DFT results

formula	symmetry	case	functional	result
Na3HI2	Pnma	-	DFT-HSE06	calculated band gap 4.45 eV
In2P2Se3S5	P21	-	HSE06+D3	calculated band gap 2.86 eV
BaCdSi	P4/nmm	-	optB86b-vdW	formation energy -0.37 eV/atom
Rb2HgI2Cl2	P21/m	-	r²SCAN+rVV10	magnetic moment 0.00 μB/atom
(0 0 1) Hf3NbGaGe7 surface	Imm2	-	RPBE	adsorption energy of H by RPBE 0.06 eV
TmNi2Si2	I4/mmm	-	DFT-r2SCAN	shear modulus 77 GPa; Young's modulus 197 GPa
ThCo3	P21/m	-	DFT-r2SCAN	calculated band gap 0.00 eV
(10-10) Zn3BeTe4 surface	P63mc	-	r²SCAN+rVV10	ionization potential 5.39 eV
HfO2	Pbca	face: (4 1 1)	DFT-r2SCAN	share of the equilibrium shape on {411} 64 %
CdIn2GeP4	I-4	-	r²SCAN+rVV10	density 4.69 g/cm³; energy above competing phases 21 meV/atom; cohesive energy 3.34 eV/atom
Sc7HfW11SbO48	P1	-	DFT-r2SCAN	volume 18.4 Å³/atom
Mo2Os3Si	P63/mmc	-	DFT (LDA)	magnetic moment 0.00 μB/atom
(2 0 -1) Y4Ga2O9 surface	C2/m	-	DFT-r2SCAN	surface energy 0.85 J/m2
Sc6B8NF	R3m	-	DFT-r2SCAN	shear modulus 130 GPa; Young's modulus 307 GPa
Ta3W2Ni4	R-3m	-	DFT-r2SCAN	shear modulus 126 GPa; Young's modulus 325 GPa
BaZn3S4	P3121	-	the study of doping limits (r²SCAN+rVV10, against HSE06's band edges)	p-type doping limit above the valence-band top 0.16 eV; n-type doping limit below the conduction-band bottom 0.37 eV
Zn2InTaN4	I-42m	-	DFT-HSE06	calculated least direct gap 3.56 eV; calculated band gap with spin-orbit coupling 2.90 eV
Zn4ReN5	I-4	-	DFT-HSE06	calculated band gap 2.53 eV
kesterite Cu2ZnSnSe4	I-4	-	the study of doping limits (r²SCAN, against HSE06's band edges)	n-type doping limit below the conduction-band bottom 0.17 eV; p-type doping limit above the valence-band top 0.12 eV
monazite-type LaVO4	-	-	DFT-r2SCAN	density 5.04 g/cm³; energy above competing phases 10 meV/atom; cohesive energy 6.60 eV/atom
Hf3NbSi6As2	P-1	-	DFT-r2SCAN	density 7.90 g/cm³; energy above competing phases 34 meV/atom; cohesive energy 5.56 eV/atom; states at Fermi level 0.17 per eV per atom
Sr2MgCdAs2Se	R3m	-	DFT-r2SCAN	magnetic moment 0.00 μB/atom
Sr29La2O32	C2/m	-	DFT-r2SCAN	formation energy -3.01 eV/atom
(1 3 0) LuHf2ZrN5 surface	Cmc21	-	DFT-r2SCAN	ionization potential 3.78 eV